Calculated properties

formula	symmetry	theory	remark	result
ordered Ba₀.₅Sr₀.₅AmO₃	#11	r2SCAN shifted to the HSE06 gap	-	calculated absorption onset energy minus bandgap 0.38 eV; absorption threshold for vertical transitions at α = 10 μm⁻¹ 2.85 eV; 589 nm absorption coefficient due to k-conserving transitions 0.00 per μm; ideal PCE at 0.5 μm absorber thickness (direct transitions only) 6.4 %
Ba2Ag4In3Ga	P-4m2	DFT-r2SCAN	-	Ga NQCC (absolute value) 13.3 MHz; highest Ga NQR frequency 6.64 MHz
BaEr₄Si₅O₁₇	#11	DFT-HSE06	4f levels left out	calculated bandgap energy 6.65 eV
Cu₂MnInS₄	#121	DFT-r2SCAN	-	single-crystal elastic constant C11 87.9 GPa; single-crystal elastic constant C12 66.2 GPa; single-crystal elastic constant C13 63.3 GPa; single-crystal elastic constant C33 85.9 GPa; single-crystal elastic constant C44 28.6 GPa; single-crystal elastic constant C66 34.5 GPa